* orthorhombic Y₃LuN₄ (Cmmm), (010) slab: r²SCAN specific surface energy 1.17 J/m2